First-principles data

ScVSn (No. 129) by DFT (r2SCAN) => V/N 21 Å³ per atom